Calculated properties

## antifluorite Na2Te
r2SCAN and r2SCAN+rVV10 results
highest longitudinal-optic (LO) polar mode frequency: 190 cm-1

## rhombohedral LaRh(BO3)2 (R-3)
DFT-r2SCAN results
highest longitudinal-optic (LO) polar mode frequency: 1341 cm-1

## triclinic Ti2O(PO4)2·2H2O (P-1)
DFT-r2SCAN results
highest longitudinal-optic (LO) polar mode frequency: 3715 cm-1

## tetragonal Hf2Pd2GaSb (I-42d)
DFT-r2SCAN results
highest longitudinal-optic (LO) polar mode frequency: 214 cm-1

## In2S3 (P61)
r2SCAN and r2SCAN+rVV10 results
highest longitudinal-optic (LO) polar mode frequency: 361 cm-1

## SrZrN2 (P4/nmm)
DFT-r2SCAN results
highest longitudinal-optic (LO) polar mode frequency: 769 cm-1

## tetragonal CsAgF3 (I4/mcm)
PBEsol+U results
highest longitudinal-optic (LO) polar mode frequency: 459 cm-1

## trigonal WMoS4 (P-3m1)
r2SCAN and r2SCAN+rVV10 results
highest longitudinal-optic (LO) polar mode frequency: 472 cm-1

## triclinic AlVO3 (P-1)
r2SCAN+U and HSE06 results
highest longitudinal-optic (LO) polar mode frequency: 824 cm-1

## tetragonal CaBiS2F (P4/nmm)
r2SCAN and r2SCAN+rVV10 results
highest longitudinal-optic (LO) polar mode frequency: 426 cm-1

## ScV2O6 (Cm)
r2SCAN+U and HSE06 results
highest longitudinal-optic (LO) polar mode frequency: 1065 cm-1

## ZnIn2O4 (Pnma)
DFT-r2SCAN results
highest longitudinal-optic (LO) polar mode frequency: 732 cm-1

## monoclinic ThCN (C2/m)
DFT-r2SCAN results
highest longitudinal-optic (LO) polar mode frequency: 613 cm-1

## triclinic CaAg2ZnF8 (P-1)
r2SCAN and HSE06 results
highest longitudinal-optic (LO) polar mode frequency: 553 cm-1

## tetragonal Na5TbMo4O16 (I41/a)
DFT-r2SCAN results
highest longitudinal-optic (LO) polar mode frequency: 950 cm-1

## rhombohedral SrLaAsS (R3m)
r2SCAN and r2SCAN+rVV10 results
highest longitudinal-optic (LO) polar mode frequency: 256 cm-1

## Cd2Zn2Te3Se (C2)
r2SCAN and r2SCAN+rVV10 results
highest longitudinal-optic (LO) polar mode frequency: 219 cm-1

## orthorhombic MgHg3Te4 (Pmn21)
r2SCAN and r2SCAN+rVV10 results
highest longitudinal-optic (LO) polar mode frequency: 259 cm-1

## Gd2CF2 (P-3m1)
r2SCAN and HSE06 results
highest longitudinal-optic (LO) polar mode frequency: 562 cm-1

## triclinic VO2 (P1)
r2SCAN+U and HSE06 results
highest longitudinal-optic (LO) polar mode frequency: 859 cm-1

## trigonal Cs2TeO3 (P321)
r2SCAN and r2SCAN+rVV10 results
highest longitudinal-optic (LO) polar mode frequency: 768 cm-1

## trigonal CaSb4Te7 (P-3m1)
r2SCAN and r2SCAN+rVV10 results
highest longitudinal-optic (LO) polar mode frequency: 228 cm-1

## monoclinic GeSiON2 (P21)
DFT-r2SCAN results
highest longitudinal-optic (LO) polar mode frequency: 1120 cm-1

## monoclinic Li2TaO3 (C2/m)
DFT-r2SCAN results
highest longitudinal-optic (LO) polar mode frequency: 739 cm-1